DFT results

1. Ni3PtSi4 (P21/m), (100) surface, ending in half a plane of Si over Si and Ni2Pt2: r²SCAN E$_{vac}$ − E$_F$ 4.93 eV
2. CaFe2O4-type CaCo$_2$O$_4$, O vacancy defect, site 4c at 0.08 0.25 0.57: r²SCAN with HSE06 band edges (+/0) CTL above the VBM 1.77 eV, donor ionization energy (+/0) 1.78 eV, acceptor ionization energy (0/−) 2.29 eV, (0/−) CTL below the CBM 1.27 eV
3. Zn$_{0.25}$Ge$_{0.75}$Se (Pnma, #62), substitutionally disordered alloy: r²SCAN+rVV10 mean nearest-neighbour Ge–Se distance 2.57 Å, mean nearest-neighbour Zn–Se distance 2.38 Å
4. Cr$_2$C (010) surface (Pbcn, #60), outermost layer C, subsurface 2 Cr: r²SCAN scalar surface stress ½ Tr f (positive if tensile) 0.2 N/m
5. α-Al$_2$O$_3$, O–Ga defect pair (O$_{\mathrm{i}}$–Ga$_{\mathrm{Al}}$): HSE (remark: the host may rearrange around Ga_Al–O_i(+2); another spin is within 0.1 eV) spin magnetic moment in the +2 charge state 2 μB
6. monoclinic ZrO$_2$ (P2$_1$/c, #14), Si–N defect pair (Si$_{\mathrm{Zr}}$–N$_{\mathrm{O}}$): HSE (remark: the host may rearrange around N_O–Si_Zr(+7); N_O–Si_Zr(+7) may not be converged; N_O–Si_Zr(+5) can rearrange into a lower defect; N_O–Si_Zr(+5) may not be converged) (7+/5+) CTL above the VBM 0.49 eV, (7+/5+) CTL below the CBM 4.72 eV
7. BaRh$_2$Si$_9$ (010) surface (C2/c, #15), outermost layer a half-occupied layer of Si, subsurface Ba, from the bulk band edges: HSE E$_{vac}$ − E$_{VBM}$ 4.61 eV
8. Rh$_2$ZnGe (111) surface (Fm$\bar{3}$m, #225), outermost layer a half-occupied layer of Zn, subsurface Rh: r²SCAN scalar surface stress ½ Tr f (positive if tensile) 2.3 N/m
9. pyrite-type RhSe2 (Pa-3), (100) surface, ending in Se over Rh: r²SCAN E$_{vac}$ − E$_F$ 4.80 eV
10. stannite-type Cu$_2$CdSnSe$_4$, Mn substituting for Sn: r²SCAN with HSE06 band edges (remark: further charges may be stable) (−/2−) CTL above the VBM 0.41 eV, (−/2−) CTL below the CBM 0.19 eV
11. Sr$_2$NdSbO$_6$ (010) surface (P2$_1$/c, #14), outermost layer O, subsurface O and SrO, from the bulk band edges: HSE (remark: 4f levels left out) electron affinity (EA) 1.43 eV
12. cubic HfO$_2$ (111) surface (Fm$\bar{3}$m, #225), outermost layer O, subsurface Hf: r²SCAN surface energy γ 1.10 J m⁻²
13. AgGaSe2 (Pmn21), (010) surface, ending in Se over Ag: r²SCAN+rVV10 outward displacement of the outermost Se atoms relative to the slab centre 0.16 Å
14. MgBeSi2P4 (I-4), Si vacancy, site 2d at 0 0.5 0.75, in the growth that favours it most: r²SCAN with HSE06 band edges energy of formation for net charge +2 with the electron chemical potential at the VBM 0.85 eV, energy of formation for net charge +1 with the electron chemical potential at the VBM 1.35 eV, energy of formation for net charge 0 with the electron chemical potential at the VBM 2.02 eV, energy of formation for net charge -1 with the electron chemical potential at the VBM 4.15 eV, energy of formation for net charge -2 with the electron chemical potential at the VBM 6.43 eV, energy of formation for net charge -3 with the electron chemical potential at the VBM 8.80 eV
15. HfZrO4 (Pc), Al on Hf's site next to Sc on Hf's site, an ordered alloy: r²SCAN (remark: the host may rearrange around Al_Hf–Sc_Hf(0)) metastable acceptor ionization energy (0/−) 0.81 eV
16. BaCaGa$_4$O$_8$ (100) surface (Imm2, #44), outermost layer O, subsurface Ga$_2$O$_2$, from the bulk band edges: r²SCAN electron affinity (EA) 3.20 eV